Simulation summary

[r2SCAN+U] Ni3CuO4 (Cmmm): linear pressure coefficient of Eg = -22.8 meV/GPa, theoretical bandgap volume deformation potential αV = 4.31 eV, theoretical volume deformation potential of the minimum direct band gap = 3.56 eV, logarithmic derivative of the magnetic moment with respect to volume = 0.16, bulk modulus B = 189 GPa
[r2SCAN] K2Cr2HAsO10 (P32): density of states effective mass for electrons = 6.6 mₑ, conduction-band effective DOS at room temperature = 4.3e+20 per cm³, E_CB2 − E_CB1 = 0.00 eV, effective mass (holes) = 42 mₑ, hole DOS mass mdh = 25 mₑ, hole effective density of states (Nv) at room temperature = 3.1e+21 per cm³
[r2SCAN shifted to the HSE06 gap + spin-orbit coupling] InPbI2Cl (Cmcm): refractive index along the a axis at 589 nm = 3.20, refractive index nb at 589 nm = 3.05, refractive index at 589 nm for light polarized along c = 2.67
[r2SCAN] La2Ni3PtAs4 (P-4m2): La 5d electron count per atom (filled states) = 2.3, La 4f electron count per atom (filled states) = 0.2, occupied La 4f band center relative to the Fermi level = -2.10 eV, Ni 3d electron count per atom (filled states) = 8.9, occupied Ni 3d band center relative to the Fermi level = -2.10 eV, Pt 5d electron count per atom (filled states) = 8.9
[r2SCAN+rVV10] KCa2BiCl8 (P2/m): electron effective mass along [10−1] = 0.38 mₑ, electron effective mass at 2° from [101] = 6.4 mₑ
[r2SCAN] W3Al4 (I4/mmm): volume-specific absorption cross-section σ_abs/V of a small sphere in H₂O (400–700 nm) = 8.4 μm²/μm³, volume-specific absorption cross-section σ_abs/V of a small sphere in H₂O (700–1350 nm) = 7.0 μm²/μm³
[r2SCAN+U] wolframite-type iron orthoniobate: separation of the two highest valence bands in the VBM spin channel = 0.13 eV
[r2SCAN+rVV10] gold diantimonide (Pnnm): L* = 84, a* coordinate in CIELAB color space = 0.00, color parameter b* = 0.00, chroma (C*ab) = 0.00
[r2SCAN+U] NiCmO3 (Pnma): volume per atom = 11.2 Å3/atom
[r2SCAN] UCe3Li3S8 (R-3m): volume per atom = 24.0 Å3/atom
[HSE06] ZnFeGeO4 (P4122): largest absolute integrated magnetization in any Fe atomic sphere = 3.49 μB
[r2SCAN] Sr2Ir3PdSb4 (P-4m2): bulk resistivity times mean free path along the axis where the product is largest = 49.0 ×10⁻¹⁶ Ω m²